First-principles data

GaInSe3 [#194] by MACE-MPA-0 (machine-learned potential) (remark: without LO-TO splitting) => highest-frequency Γ mode without LO–TO splitting 234 cm⁻¹